First-principles data

formula & symmetry & functional & E_form [eV/atom] \\
\hline
Ta₄WC₅ & I4/m, tetragonal & PBE & -0.48 \\